First-principles data

ωB97M-V with measured sublimation enthalpies and rev-vdW-DF2's formation energy of the solid predicts that the reaction TiBr4(g) + 7/3 Al(CH3)3(g) + 7/2 H2(g) → TiAl(s) + 4/3 AlBr3(g) + 7 CH4(g) (remark: this method missed its lab check) has a ΔH_298K for the reaction of -5.23 eV.
ωB97M-V with measured sublimation enthalpies and rev-vdW-DF2's formation energy of the solid gives the reaction Ti(CH3CH(CH3)O)4(g) + Si2H6(g) → TiSi2(s) + 4 CH3C(CH3)O(g) + 5 H2(g) (remark: this method missed its lab check) a ΔH_298K for the reaction of 3.83 eV.